Calculated properties

Formula	System	Method	Bader charge of the reacting Ti atom at the transition state [e]	Bader charge of the reacting C atom at the transition state [e]	Bader charge of the reacting H atom at the transition state [e]
bare TiN(100)	reaction Ru(EtCp)2 → C14H17Ru* + H* (by C-H scission, on the surface's metal atoms; Ru(EtCp)2 = bis(ethylcyclopentadienyl)ruthenium) at a full inhibitor layer of N,N-dimethylaniline (bound by PhNMe2 → C8H10N* + ½ H2; 2.2 per nm²), 1.78 nm² cell	r2SCAN+rVV10	1.88	-0.39	-0.21